First-principles data

Re at the Σ3 (110) twist grain boundary in bcc Mo, one solute atom per 0.84 nm² / RPBE (remark: only its sign in r2SCAN was checked against measurements) / effect of solute on work of separation, per solute atom, Rice-Wang (positive = cohesion-enhancing, negative = embrittling), ground-state solute site on either fracture surface: 0.12 eV
interstitial O at the (211) twin boundary in θ-CuAl2, 1 solute atom per 0.74 nm² / PBEsol (remark: not checked against measurements) / effect of solute on work of separation, per solute atom, Rice-Wang (positive = cohesion-enhancing, negative = embrittling), ground-state solute site on either fracture surface: -0.24 eV
W at the Σ3 (111)[1-10] symmetric tilt grain boundary in fcc Cu, one solute atom per 0.66 nm² / RPBE (remark: only its sign in r2SCAN was checked against measurements) / effect of solute on work of separation, per solute atom, Rice-Wang (positive = cohesion-enhancing, negative = embrittling), ground-state solute site on either fracture surface: 0.06 eV
interstitial F at the Σ3 (112)[1-10] symmetric tilt grain boundary in CsCl-type NiAl, one solute atom per 0.80 nm² / RPBE (remark: not checked against measurements) / effect of solute on work of separation, per solute atom, Rice-Wang (positive = cohesion-enhancing, negative = embrittling), ground-state solute site on either fracture surface: -3.69 eV
F segregant at the Ti-terminated Ru(0001)/TiN(111) coincidence interface, interfacial solute density of one atom per 1.01 nm², 16:13 surface cells in coincidence at 13.9°, TiN side strained by 0.3% and 0.3% / r²SCAN (remark: this method missed its lab check; an idealized interface, with no sites tried inside the TiN; the conductor would break within itself first) / Rice-Wang change in work of separation per solute atom, solute on the TiN fracture surface (negative if embrittling): -3.72 eV / change in interfacial work of separation ΔW_sep per area, solute on the TiN side after fracture: -0.59 J/m^2
C11b-WSi₂ (114)[11̄0] STGB with interstitial H, 1 solute atom per 0.82 nm² / r²SCAN (remark: not checked against measurements) / effect of solute on work of separation, per solute atom, Rice-Wang (positive = cohesion-enhancing, negative = embrittling), ground-state solute site on either fracture surface: -0.97 eV / change in the Griffith work of interfacial separation due to the solute (most stable site on either fracture surface): -0.19 J/m^2 / free surface segregation energy E_seg (bulk WSi₂ interstitial reference, solute in its lowest-energy site on either fracture surface, exothermic negative): -2.01 eV
Mn substituting for Ir at the Σ3 (112)[11̄0] symmetric tilt grain boundary in IrAl with the CsCl structure, 1 solute atom per 0.88 nm² / PBEsol (remark: not checked against measurements) / effect of solute on work of separation, per solute atom, Rice-Wang (positive = cohesion-enhancing, negative = embrittling), ground-state solute site on either fracture surface: -1.03 eV
Cu at the Σ11 (113)[1-10] symmetric tilt grain boundary in fcc Ir, one solute atom per 0.86 nm² / PBEsol (remark: only its sign in r2SCAN was checked against measurements) / effect of solute on work of separation, per solute atom, Rice-Wang (positive = cohesion-enhancing, negative = embrittling), without solute rearrangement to other surface sites: -0.63 eV